Relaxed structures from a DFT study of the ligand transfer F* + Al(C2H5)3 → C2H5* + AlF(C2H5)2, which hands C2H5 to a top Hf atom (originally bonded to 6 F) on HfF4(100)

They can include metastable forms and reference structures, such as a clean host or a free molecule. Learned potentials proposed many of the starting structures, and made any amorphous part.

A slab (AlC6F128H15Hf32), relaxed in r2SCAN+rVV10 with the first 54 atoms held:
182
Lattice="12.5099 0 0 -3.1301 12.1119 0 0 0 30" pbc="T T F"
F 6.862 3.337 6
F -0.847 4.198 6.009
F -0.958 9.393 6
F 3.844 10.254 6.009
F 12.185 1.041 6.611
F 3.534 3.062 6.595
F 4.365 7.097 6.611
F 8.224 9.118 6.595
F 9.27 5.714 6.898
F 1.45 11.769 6.898
F 7.005 0.626 7.086
F -0.815 6.682 7.086
F 9.272 3.13 7.294
F 1.452 9.186 7.294
Hf 7.364 2.529 7.61
Hf 10.753 4.718 7.566
Hf -0.456 8.585 7.61
Hf 2.933 10.774 7.566
F 1.586 2.205 8.095
F 6.276 8.261 8.095
F 4.196 5.037 8.199
F 8.885 11.093 8.199
F 5.468 2.561 8.308
F 10.158 8.617 8.308
F 11.482 2.902 8.389
F 3.661 8.958 8.389
Hf -0.117 1.059 8.47
Hf 3.429 3.119 8.461
Hf 4.573 7.115 8.47
Hf 8.118 9.175 8.461
F 7.421 4.031 8.985
F -0.319 5.206 9.028
F -0.399 10.087 8.985
F 4.371 11.262 9.028
F 1.973 4.347 9.243
F 6.662 10.404 9.243
F 10.512 0.708 9.254
F 3.602 1.217 9.28
F 8.157 1.512 9.276
F 6.129 6.044 9.302
F 2.691 6.764 9.254
F 8.292 7.274 9.28
F 0.337 7.568 9.277
F -1.691 12.1 9.302
F 9.638 5.04 9.384
F 1.818 11.096 9.384
F 0.243 1.979 10.409
F 4.248 3.604 10.396
Hf 7.881 5.522 10.368
Hf 1.084 5.927 10.354
F 4.932 8.034 10.409
F 8.938 9.661 10.396
Hf 0.06 11.578 10.368
Hf 5.774 11.983 10.354
F 7.149 0.304 11.398
F 6.282 4.6 11.41
F 2.772 5.398 11.425
F -0.662 6.381 11.408
F 0.856 9.959 11.442
F -1.53 10.655 11.414
F 7.47 11.453 11.41
F 4.656 0.385 11.514
F 2.287 0.925 11.52
F 9.443 1.507 11.524
F 8.661 3.92 11.471
F 0.606 4.205 11.46
F 9.355 6.451 11.497
F 6.976 6.977 11.519
F 1.617 7.565 11.52
F 5.301 10.259 11.454
F -0.001 0.394 12.341
Hf 0.913 2.274 12.337
Hf 4.382 4.427 12.313
F 4.686 6.444 12.346
Hf 5.605 8.327 12.332
Hf 9.074 10.484 12.309
F 2.779 3.085 12.366
F 7.476 9.136 12.367
F 5.164 2.571 12.728
F 11.426 2.578 12.713
F 3.607 8.629 12.716
F 9.864 8.63 12.739
Hf 5.97 0.715 13.103
F 7.552 2.075 13.059
Hf 9.435 2.87 13.133
F 10.33 4.758 13.076
Hf 10.652 6.767 13.113
F -0.259 8.126 13.135
Hf 1.613 8.927 13.12
F 2.535 10.81 13.075
F 5.708 4.755 13.911
F -0.189 5.761 13.891
F 5.588 9.669 13.934
F 0.269 10.309 13.918
F -2.14 10.829 13.92
F 4.492 11.848 13.92
F 4.053 0.555 14.024
F 9.726 1.005 14.048
F 1.611 1.209 14.032
F 0.903 3.596 13.964
F 3.184 4.881 14.007
F 8.686 6.569 13.963
F 1.946 7.029 14.012
F 6.281 7.275 14.028
F 7.853 10.977 13.959
F 8.093 4.157 14.051
F 6.132 1.465 15.026
F 10.217 3.223 15.05
F -1.744 7.418 15.041
Hf 1.418 5.285 15.075
Hf 7.151 5.689 15.078
F 2.299 9.256 15.054
Hf 6.117 11.319 15.074
Hf -0.655 11.732 15.069
F -1.022 9.894 16.049
F 2.255 3.69 16.139
F 5.368 5.999 16.138
F 0.489 6.862 16.113
F 7.003 9.756 16.065
F 4.489 10.472 16.129
F 8.331 0.725 16.2
F 6.744 3.933 16.206
F -0.183 4.474 16.19
F 8.906 5.243 16.194
F 1.059 11.257 16.211
F -2.379 12.006 16.211
F 10.654 0.054 16.385
F 2.833 1.182 16.398
F 7.484 7.233 16.382
F 2.746 6.077 16.475
F 9.526 8.499 16.918
Hf 6.902 2.007 16.963
F 4.871 2.435 17.023
Hf 10.44 4.148 16.984
Hf -0.958 8.08 17.009
Hf 2.627 10.166 16.994
F 3.686 8.333 17.108
F 11.496 2.325 17.21
F 8.793 2.887 17.199
F 6.169 0.083 17.326
F 0.977 8.945 17.321
F 10.862 6.173 17.392
Hf 12.016 0.457 17.831
Hf 4.221 6.521 17.816
Hf 2.986 2.654 17.853
Hf 7.652 8.737 17.857
F 4.096 4.508 18.113
F 8.824 10.563 18.114
F 1.246 1.356 18.326
F 5.975 7.342 18.32
F 6.336 9.918 18.568
F 1.68 3.886 18.697
F -1.211 8.729 18.748
F 6.825 2.23 18.818
F 10.364 4.11 18.851
H 0.8 6.582 18.927
F 2.788 10.095 18.854
F 10.934 0.602 19.344
F 3.686 1.817 19.373
F 8.417 7.915 19.359
F 3.414 6.852 19.464
H -0.697 6.156 19.765
C 0.381 6.292 19.913
H -0.592 2.773 20.088
Al 1.184 4.558 20.496
H 3.776 4.519 20.726
H 0.152 8.359 20.653
C 0.62 7.413 20.935
C -0.017 3.068 20.972
H 1.684 7.599 21.084
H 0.583 2.189 21.248
C 2.933 4.572 21.429
H 10.862 4.229 21.841
H 3.058 5.547 21.917
H 0.206 7.135 21.908
H 3.082 2.466 22.003
C 11.5 3.379 22.101
H 10.837 2.539 22.327
C 3.091 3.453 22.471
H 4.024 3.534 23.036
H -0.495 3.638 23.03
H 2.274 3.462 23.198

A slab (AlC6F128H15Hf32), relaxed in r2SCAN+rVV10 with the first 54 atoms held:
182
Lattice="12.5099 0 0 -3.1301 12.1119 0 0 0 30" pbc="T T F"
F 6.862 3.337 6
F -0.847 4.198 6.009
F -0.958 9.393 6
F 3.844 10.254 6.009
F 12.185 1.041 6.611
F 3.534 3.062 6.595
F 4.365 7.097 6.611
F 8.224 9.118 6.595
F 9.27 5.714 6.898
F 1.45 11.769 6.898
F 7.005 0.626 7.086
F -0.815 6.682 7.086
F 9.272 3.13 7.294
F 1.452 9.186 7.294
Hf 7.364 2.529 7.61
Hf 10.753 4.718 7.566
Hf -0.456 8.585 7.61
Hf 2.933 10.774 7.566
F 1.586 2.205 8.095
F 6.276 8.261 8.095
F 4.196 5.037 8.199
F 8.885 11.093 8.199
F 5.468 2.561 8.308
F 10.158 8.617 8.308
F 11.482 2.902 8.389
F 3.661 8.958 8.389
Hf -0.117 1.059 8.47
Hf 3.429 3.119 8.461
Hf 4.573 7.115 8.47
Hf 8.118 9.175 8.461
F 7.421 4.031 8.985
F -0.319 5.206 9.028
F -0.399 10.087 8.985
F 4.371 11.262 9.028
F 1.973 4.347 9.243
F 6.662 10.404 9.243
F 10.512 0.708 9.254
F 3.602 1.217 9.28
F 8.157 1.512 9.276
F 6.129 6.044 9.302
F 2.691 6.764 9.254
F 8.292 7.274 9.28
F 0.337 7.568 9.277
F -1.691 12.1 9.302
F 9.638 5.04 9.384
F 1.818 11.096 9.384
F 0.243 1.979 10.409
F 4.248 3.604 10.396
Hf 7.881 5.522 10.368
Hf 1.084 5.927 10.354
F 4.932 8.034 10.409
F 8.938 9.661 10.396
Hf 0.06 11.578 10.368
Hf 5.774 11.983 10.354
F 7.155 0.303 11.408
F 6.282 4.602 11.421
F 2.772 5.399 11.435
F -0.664 6.365 11.414
F -1.531 10.653 11.412
F 7.47 11.455 11.405
F 4.666 0.398 11.495
F 2.287 0.922 11.517
F 9.438 1.512 11.52
F 8.664 3.918 11.462
F 0.603 4.205 11.455
F 9.351 6.443 11.51
F 6.976 6.976 11.523
F 1.621 7.567 11.511
F 0.845 9.966 11.455
F 5.304 10.257 11.45
F 0.003 0.391 12.336
Hf 0.911 2.278 12.335
Hf 4.384 4.427 12.324
Hf 5.606 8.324 12.334
Hf 9.074 10.484 12.301
F 2.781 3.084 12.353
F 4.684 6.446 12.358
F 7.475 9.136 12.369
F 5.163 2.576 12.746
F 11.422 2.573 12.73
F 3.605 8.631 12.698
F 9.862 8.627 12.731
Hf 5.964 0.712 13.1
F 7.549 2.074 13.076
Hf 9.421 2.88 13.131
F 10.341 4.755 13.083
Hf 10.652 6.766 13.119
F -0.26 8.117 13.099
Hf 1.616 8.917 13.115
F 2.514 10.808 13.061
F 5.684 4.783 13.947
F -0.203 5.792 13.947
F 5.577 9.673 13.921
F -2.132 10.813 13.914
F 7.86 10.992 13.942
F 4.467 11.831 13.938
F 4.031 0.524 13.976
F 9.723 0.99 14.022
F 1.618 1.214 14.012
F 0.912 3.614 13.952
F 8.075 4.203 14.017
F 3.18 4.843 14.028
F 8.714 6.585 14.007
F 1.936 7.027 14.019
F 6.287 7.282 14.049
F 0.261 10.239 13.985
F 6.115 1.449 15.02
F -1.731 7.499 15.047
F 2.354 9.26 15.03
F 10.146 3.206 15.058
Hf 1.443 5.28 15.106
Hf 7.145 5.712 15.125
Hf 6.119 11.319 15.056
Hf -0.66 11.729 15.051
F 7.068 9.73 15.967
F -0.224 4.47 16.146
F -2.405 12.104 16.135
F 8.355 0.769 16.156
F 2.097 3.634 16.233
F 6.755 3.909 16.187
F 8.897 5.213 16.21
F 0.508 6.843 16.185
F -1.096 9.976 16.163
F 4.553 10.441 16.173
F 1.087 11.268 16.162
F 2.86 1.174 16.343
F 5.384 6.009 16.254
F 2.804 6.021 16.439
F 7.544 7.225 16.43
F 7.491 12.111 16.417
Hf 6.921 2.004 16.958
F 4.892 2.373 16.994
Hf 10.445 4.13 16.981
Hf -0.947 8.076 16.976
Hf 2.637 10.169 16.959
F 11.463 2.287 17.083
F 9.56 8.468 17.093
F 3.498 8.318 17.208
F 6.226 0.071 17.28
F 8.798 2.901 17.308
F 0.929 8.998 17.253
F 10.872 6.143 17.367
Hf 12.03 0.473 17.791
Hf 3.031 2.6 17.822
Hf 7.627 8.883 17.834
F 3.991 4.411 17.935
Hf 4.294 6.495 17.968
F 5.77 8.011 17.957
F 9.042 10.612 18.11
F 1.229 1.447 18.236
F 6.598 10.382 18.478
H 2.155 7.227 18.6
F 6.799 2.176 18.819
F 10.65 4.021 18.846
F 2.614 10.216 18.841
F -0.937 8.225 18.851
F 1.869 3.776 19.057
F 3.691 1.532 19.223
F 5.582 5.866 19.202
F 8.141 8.04 19.437
F 11.244 0.77 19.464
C 2.579 6.75 19.501
H 4.384 8.061 19.797
H 1.618 6.686 20.033
H -0.614 5.722 20.25
C 3.448 7.754 20.294
H 4.818 3.714 20.392
Al 2.447 4.814 20.461
H 2.925 8.689 20.48
C 4.091 4.012 21.151
H 3.774 7.309 21.234
C -0.257 5.886 21.27
H 0.042 6.937 21.34
H 3.747 3.069 21.601
C 0.888 4.936 21.644
H 0.498 3.909 21.698
H 5.324 5.698 21.789
H -1.125 5.77 21.924
C 4.809 4.841 22.229
H 1.228 5.152 22.664
H 5.567 4.253 22.752
H 4.119 5.22 22.989

A slab (AlC6F128H15Hf32), relaxed in r2SCAN+rVV10 with the first 54 atoms held:
182
Lattice="12.5099 0 0 -3.1301 12.1119 0 0 0 30" pbc="T T F"
F 6.862 3.337 6
F -0.847 4.198 6.009
F -0.958 9.393 6
F 3.844 10.254 6.009
F 12.185 1.041 6.611
F 3.534 3.062 6.595
F 4.365 7.097 6.611
F 8.224 9.118 6.595
F 9.27 5.714 6.898
F 1.45 11.769 6.898
F 7.005 0.626 7.086
F -0.815 6.682 7.086
F 9.272 3.13 7.294
F 1.452 9.186 7.294
Hf 7.364 2.529 7.61
Hf 10.753 4.718 7.566
Hf -0.456 8.585 7.61
Hf 2.933 10.774 7.566
F 1.586 2.205 8.095
F 6.276 8.261 8.095
F 4.196 5.037 8.199
F 8.885 11.093 8.199
F 5.468 2.561 8.308
F 10.158 8.617 8.308
F 11.482 2.902 8.389
F 3.661 8.958 8.389
Hf -0.117 1.059 8.47
Hf 3.429 3.119 8.461
Hf 4.573 7.115 8.47
Hf 8.118 9.175 8.461
F 7.421 4.031 8.985
F -0.319 5.206 9.028
F -0.399 10.087 8.985
F 4.371 11.262 9.028
F 1.973 4.347 9.243
F 6.662 10.404 9.243
F 10.512 0.708 9.254
F 3.602 1.217 9.28
F 8.157 1.512 9.276
F 6.129 6.044 9.302
F 2.691 6.764 9.254
F 8.292 7.274 9.28
F 0.337 7.568 9.277
F -1.691 12.1 9.302
F 9.638 5.04 9.384
F 1.818 11.096 9.384
F 0.243 1.979 10.409
F 4.248 3.604 10.396
Hf 7.881 5.522 10.368
Hf 1.084 5.927 10.354
F 4.932 8.034 10.409
F 8.938 9.661 10.396
Hf 0.06 11.578 10.368
Hf 5.774 11.983 10.354
F 7.147 0.323 11.394
F 6.286 4.599 11.416
F 2.775 5.4 11.423
F -0.668 6.373 11.408
F 0.858 9.967 11.446
F -1.53 10.648 11.411
F 7.468 11.454 11.414
F 4.661 0.389 11.507
F 2.283 0.913 11.524
F 9.433 1.507 11.529
F 8.669 3.915 11.462
F 0.607 4.206 11.46
F 9.347 6.447 11.513
F 6.974 6.976 11.521
F 1.619 7.571 11.505
F 5.296 10.262 11.451
F -0.004 0.393 12.343
Hf 0.912 2.272 12.337
F 2.779 3.075 12.345
Hf 4.382 4.425 12.315
Hf 5.605 8.326 12.333
Hf 9.078 10.484 12.306
F 4.685 6.444 12.352
F 7.474 9.138 12.359
F 5.167 2.573 12.742
F 11.423 2.584 12.715
F 3.606 8.631 12.706
F 9.857 8.63 12.745
Hf 5.971 0.711 13.102
F 7.552 2.084 13.102
Hf 9.429 2.878 13.133
F 10.336 4.76 13.088
Hf 10.651 6.772 13.118
F -0.266 8.131 13.102
Hf 1.613 8.922 13.111
F 2.534 10.811 13.082
F 5.689 4.769 13.931
F -0.195 5.779 13.901
F 5.592 9.667 13.928
F 0.272 10.279 13.944
F -2.124 10.826 13.916
F 4.522 11.851 13.874
F 4.033 0.543 13.992
F 9.763 0.999 14.031
F 1.608 1.209 14.035
F 0.902 3.597 13.956
F 8.085 4.214 14.002
F 3.166 4.848 13.988
F 8.71 6.598 14.013
F 1.923 7.026 13.989
F 6.287 7.274 14.04
F 7.873 10.964 13.967
F 6.106 1.397 15.042
F 2.315 9.241 15.038
F 10.145 3.215 15.066
Hf 1.417 5.284 15.07
Hf 7.147 5.695 15.096
F -1.707 7.452 15.051
Hf 6.127 11.33 15.054
Hf -0.643 11.729 15.067
F 6.995 9.744 16.05
F -0.234 4.47 16.139
F -1.028 9.918 16.096
F 4.496 10.532 16.093
F 8.341 0.779 16.151
F 2.172 3.695 16.192
F 6.765 3.881 16.156
F 8.885 5.23 16.23
F 5.401 5.975 16.211
F 0.519 6.822 16.184
F 1.094 11.258 16.191
F -2.381 12.02 16.197
F 2.868 6.078 16.296
F 10.618 0.022 16.428
F 2.846 1.183 16.382
F 7.477 7.232 16.429
Hf 6.894 1.99 16.972
F 4.869 2.43 17.009
Hf 10.439 4.132 16.998
Hf -0.949 8.073 17.008
F 3.807 8.355 16.967
F 9.532 8.499 16.973
Hf 2.659 10.135 16.97
F 11.501 2.292 17.119
F 8.789 2.895 17.295
F 0.987 8.951 17.296
F 6.196 0.059 17.362
F 10.856 6.162 17.41
Hf 12.032 0.465 17.814
Hf 4.169 6.538 17.828
Hf 2.984 2.648 17.85
Hf 7.624 8.77 17.862
F 4.026 4.498 18.037
F 8.832 10.58 18.131
F 1.263 1.369 18.296
F 5.882 7.471 18.355
F 6.358 10.021 18.556
F 6.785 2.243 18.825
F 1.713 3.841 18.832
F 2.641 6.96 18.825
F -1.144 8.612 18.789
F 2.878 10.004 18.823
F 10.585 4.012 18.86
H 0.377 6.444 19.21
F 3.735 1.801 19.344
F 11.149 0.738 19.437
F 8.345 7.943 19.388
H 4.844 5.637 19.772
C 0.292 6.138 20.265
H -0.749 5.819 20.396
Al 1.486 4.604 20.623
C 4.426 5.887 20.779
H 4.05 6.912 20.776
H -0.276 2.829 20.947
H 1.791 1.329 20.96
H 1.581 7.738 21.017
H -0.124 8.17 21.012
H 3.863 3.866 21.217
C 3.389 4.856 21.217
C 0.574 7.344 21.172
H 5.344 5.88 21.376
C 0.616 3.09 21.535
C 1.408 1.818 21.861
H 0.499 7.066 22.228
H 3.216 5.049 22.289
H 0.811 1.075 22.398
H 2.282 2.034 22.481
H 0.197 3.495 22.468

A slab (C2F127H5Hf32), relaxed in r2SCAN+rVV10 with the first 54 atoms held:
166
Lattice="12.5099 0 0 -3.1301 12.1119 0 0 0 30" pbc="T T F"
F 6.862 3.337 6
F -0.847 4.198 6.009
F -0.958 9.393 6
F 3.844 10.254 6.009
F 12.185 1.041 6.611
F 3.534 3.062 6.595
F 4.365 7.097 6.611
F 8.224 9.118 6.595
F 9.27 5.714 6.898
F 1.45 11.769 6.898
F 7.005 0.626 7.086
F -0.815 6.682 7.086
F 9.272 3.13 7.294
F 1.452 9.186 7.294
Hf 7.364 2.529 7.61
Hf 10.753 4.718 7.566
Hf -0.456 8.585 7.61
Hf 2.933 10.774 7.566
F 1.586 2.205 8.095
F 6.276 8.261 8.095
F 4.196 5.037 8.199
F 8.885 11.093 8.199
F 5.468 2.561 8.308
F 10.158 8.617 8.308
F 11.482 2.902 8.389
F 3.661 8.958 8.389
Hf -0.117 1.059 8.47
Hf 3.429 3.119 8.461
Hf 4.573 7.115 8.47
Hf 8.118 9.175 8.461
F 7.421 4.031 8.985
F -0.319 5.206 9.028
F -0.399 10.087 8.985
F 4.371 11.262 9.028
F 1.973 4.347 9.243
F 6.662 10.404 9.243
F 10.512 0.708 9.254
F 3.602 1.217 9.28
F 8.157 1.512 9.276
F 6.129 6.044 9.302
F 2.691 6.764 9.254
F 8.292 7.274 9.28
F 0.337 7.568 9.277
F -1.691 12.1 9.302
F 9.638 5.04 9.384
F 1.818 11.096 9.384
F 0.243 1.979 10.409
F 4.248 3.604 10.396
Hf 7.881 5.522 10.368
Hf 1.084 5.927 10.354
F 4.932 8.034 10.409
F 8.938 9.661 10.396
Hf 0.06 11.578 10.368
Hf 5.774 11.983 10.354
F 7.157 0.332 11.412
F 8.671 3.894 11.433
F 6.288 4.598 11.417
F 2.777 5.395 11.414
F -0.669 6.359 11.4
F -1.533 10.656 11.409
F 7.467 11.456 11.415
F 4.67 0.394 11.495
F 2.291 0.925 11.519
F 9.428 1.504 11.53
F 0.61 4.202 11.453
F 9.344 6.443 11.512
F 6.975 6.977 11.525
F 1.625 7.565 11.522
F 0.844 9.98 11.478
F 5.295 10.262 11.457
F 0.005 0.388 12.337
Hf 0.915 2.273 12.334
Hf 4.384 4.427 12.314
F 4.685 6.448 12.338
Hf 5.603 8.325 12.335
Hf 9.076 10.484 12.307
F 2.787 3.081 12.375
F 7.47 9.14 12.365
F 11.425 2.565 12.718
F 3.604 8.633 12.714
F 9.858 8.632 12.718
F 5.173 2.571 12.751
F 10.362 4.754 13.05
Hf 5.96 0.706 13.112
Hf 9.431 2.877 13.118
Hf 10.656 6.775 13.105
F -0.267 8.131 13.053
Hf 1.611 8.924 13.137
F 2.505 10.812 13.091
F 7.553 2.074 13.172
F 3.978 0.507 13.949
F 0.892 3.622 13.932
F 8.099 4.277 13.896
F 5.676 4.775 13.926
F -0.214 5.796 13.938
F 5.593 9.648 13.948
F -2.11 10.817 13.916
F 4.507 11.816 13.884
F 9.758 0.99 14.03
F 1.587 1.228 14.037
F 3.163 4.922 13.97
F 8.752 6.62 14.027
F 1.903 7.055 14.043
F 6.281 7.254 14.043
F 7.874 10.967 13.971
F 0.268 10.203 14.072
F 10.127 3.227 15.047
F -1.693 7.551 15.02
F 6.039 1.304 15.063
Hf 1.421 5.268 15.079
Hf 7.171 5.677 15.077
F 2.393 9.266 15.057
Hf 6.12 11.327 15.06
Hf -0.671 11.752 15.087
F 6.835 3.762 15.992
F 8.306 0.772 16.125
F 2.308 3.687 16.063
F -0.19 4.423 16.146
F 7.022 9.751 16.05
F -2.454 12.088 16.143
F 8.859 5.196 16.233
F 0.495 6.811 16.187
F -1.084 10.017 16.233
F 4.517 10.487 16.162
F 1.099 11.309 16.194
F 5.528 5.805 16.307
F 2.815 1.183 16.409
F 2.788 6.096 16.421
F 7.514 7.261 16.37
F 10.571 0.028 16.458
Hf 6.882 1.99 16.977
F 4.877 2.445 17.046
Hf 10.448 4.115 16.993
Hf -0.94 8.078 16.966
Hf 2.629 10.197 16.98
F 11.505 2.29 17.125
F 9.564 8.496 17.057
F 3.63 8.356 17.205
F 0.96 8.973 17.222
F 8.811 2.874 17.3
F 10.852 6.139 17.307
F 6.212 0.071 17.405
Hf 12.016 0.461 17.825
Hf 4.201 6.533 17.828
Hf 2.926 2.697 17.872
Hf 7.618 8.756 17.856
F 4.038 4.513 18.119
F 8.816 10.58 18.14
F 5.94 7.427 18.299
F 1.262 1.27 18.353
F 6.327 9.985 18.545
F 1.565 3.851 18.559
F 6.828 2.267 18.831
F -0.95 8.22 18.836
F 10.58 4.058 18.857
F 2.651 10.101 18.856
F 11.106 0.751 19.436
F 3.657 1.949 19.434
F 8.334 7.983 19.415
H 2.323 6.426 19.688
C 3.388 6.7 19.812
H 3.389 7.779 20.036
H 3.948 4.83 20.782
C 4.006 5.905 20.963
H 5.061 6.16 21.098
H 3.506 6.105 21.912

A slab (AlC6F128H15Hf32), relaxed in r2SCAN+rVV10 with the first 54 atoms held:
182
Lattice="12.5099 0 0 -3.1301 12.1119 0 0 0 30" pbc="T T F"
F 6.862 3.337 6
F -0.847 4.198 6.009
F -0.958 9.393 6
F 3.844 10.254 6.009
F 12.185 1.041 6.611
F 3.534 3.062 6.595
F 4.365 7.097 6.611
F 8.224 9.118 6.595
F 9.27 5.714 6.898
F 1.45 11.769 6.898
F 7.005 0.626 7.086
F -0.815 6.682 7.086
F 9.272 3.13 7.294
F 1.452 9.186 7.294
Hf 7.364 2.529 7.61
Hf 10.753 4.718 7.566
Hf -0.456 8.585 7.61
Hf 2.933 10.774 7.566
F 1.586 2.205 8.095
F 6.276 8.261 8.095
F 4.196 5.037 8.199
F 8.885 11.093 8.199
F 5.468 2.561 8.308
F 10.158 8.617 8.308
F 11.482 2.902 8.389
F 3.661 8.958 8.389
Hf -0.117 1.059 8.47
Hf 3.429 3.119 8.461
Hf 4.573 7.115 8.47
Hf 8.118 9.175 8.461
F 7.421 4.031 8.985
F -0.319 5.206 9.028
F -0.399 10.087 8.985
F 4.371 11.262 9.028
F 1.973 4.347 9.243
F 6.662 10.404 9.243
F 10.512 0.708 9.254
F 3.602 1.217 9.28
F 8.157 1.512 9.276
F 6.129 6.044 9.302
F 2.691 6.764 9.254
F 8.292 7.274 9.28
F 0.337 7.568 9.277
F -1.691 12.1 9.302
F 9.638 5.04 9.384
F 1.818 11.096 9.384
F 0.243 1.979 10.409
F 4.248 3.604 10.396
Hf 7.881 5.522 10.368
Hf 1.084 5.927 10.354
F 4.932 8.034 10.409
F 8.938 9.661 10.396
Hf 0.06 11.578 10.368
Hf 5.774 11.983 10.354
F 7.153 0.315 11.411
F 8.648 3.901 11.444
F 0.609 4.204 11.44
F 6.285 4.607 11.423
F 2.784 5.407 11.414
F -0.663 6.351 11.424
F -1.532 10.647 11.409
F 7.469 11.457 11.41
F 4.673 0.393 11.497
F 2.291 0.915 11.522
F 9.422 1.506 11.529
F 9.344 6.453 11.516
F 6.976 6.979 11.524
F 1.62 7.583 11.496
F 0.847 9.985 11.482
F 5.301 10.258 11.457
F 0.009 0.385 12.336
Hf 0.912 2.273 12.328
F 2.781 3.081 12.346
Hf 4.389 4.429 12.318
Hf 5.605 8.325 12.339
Hf 9.075 10.484 12.304
F 4.691 6.455 12.365
F 7.473 9.139 12.368
F 11.415 2.558 12.699
F 3.602 8.64 12.715
F 9.853 8.627 12.736
F 5.165 2.578 12.761
F 10.35 4.749 13.008
Hf 5.958 0.708 13.111
F 7.545 2.082 13.133
Hf 9.424 2.884 13.119
Hf 10.65 6.769 13.116
F -0.271 8.11 13.067
Hf 1.606 8.91 13.13
F 2.496 10.809 13.128
F 0.869 3.639 13.896
F 5.595 9.653 13.944
F -2.128 10.813 13.92
F 4.504 11.826 13.887
F 3.983 0.511 13.953
F 9.741 1.011 14.044
F 1.598 1.233 14.031
F 8.099 4.247 13.989
F 5.688 4.799 13.96
F 3.183 4.882 13.955
F -0.301 5.8 14.047
F 1.89 6.994 13.959
F 0.24 10.197 14.048
F 7.862 10.986 13.957
F 8.788 6.588 14.072
F 6.322 7.268 14.06
F 6.056 1.364 15.045
F 10.203 3.247 15.022
Hf 1.456 5.244 15.082
Hf 7.156 5.702 15.145
F -1.7 7.666 15.069
F 2.327 9.202 15.062
Hf 6.122 11.33 15.061
Hf -0.673 11.744 15.076
F 2.317 3.59 15.982
F 7.052 9.753 16.036
F 8.297 0.751 16.132
F 6.767 3.843 16.11
F 0.558 6.893 16.127
F 4.525 10.46 16.143
F 1.105 11.276 16.147
F -2.456 12.106 16.115
F -0.123 4.427 16.191
F -1.123 9.992 16.246
F 8.858 5.171 16.26
F 10.581 0.033 16.446
F 2.836 1.132 16.423
F 5.49 5.947 16.389
F 2.804 6 16.363
F 7.64 7.286 16.403
Hf -0.882 8.047 16.928
Hf 6.883 1.997 16.979
Hf 10.471 4.102 16.963
Hf 2.646 10.185 16.967
F 11.522 2.296 17.136
F 4.88 2.417 17.073
F 8.828 2.852 17.242
F 10.888 6.122 17.188
F 3.536 8.348 17.188
F 0.899 9.063 17.31
F 6.204 0.074 17.355
F 9.72 8.392 17.465
Hf 12.025 0.46 17.821
Hf 2.905 2.682 17.842
Hf 7.612 8.837 17.887
Hf 4.18 6.536 17.96
F 5.82 7.81 18.039
F 3.933 4.49 18.07
F 8.941 10.58 18.092
F 1.28 1.203 18.362
F 1.452 3.775 18.437
F 6.488 10.239 18.543
F 6.867 2.233 18.837
F 10.529 4.101 18.835
F -0.376 7.589 18.84
F 2.729 10.156 18.843
F 2.292 6.811 18.864
F 11.134 0.724 19.445
F 3.608 1.972 19.44
F 8.088 8.014 19.517
H 5.916 6.013 19.929
C 4.843 6.259 20.016
Al 0.952 7.106 20.081
H 4.839 7.278 20.437
H 0.849 4.58 20.538
H 1.055 9.632 20.507
H -0.718 5.309 20.643
H 4.321 4.247 20.652
C 0.332 5.462 20.921
C 4.16 5.28 20.964
H 3.078 5.432 21.006
C 1.25 8.735 21.101
H 3.412 9.019 21.051
C 2.619 8.868 21.786
H 0.466 8.723 21.871
H 4.534 5.37 21.987
H 2.876 7.978 22.368
C 0.444 5.512 22.455
H 2.656 9.719 22.469
H 1.48 5.617 22.787
H 0.05 4.604 22.92
H -0.109 6.354 22.878
